Calculated properties

We ran HSE12s on a (010) slab of monoclinic intermetallic YNiZn3 (space group P21/m) (4.0 Å thick layer) and found that its density of states N(E) averaged over approximately E_F ± 0.2 eV is 0.470 states/eV per atom.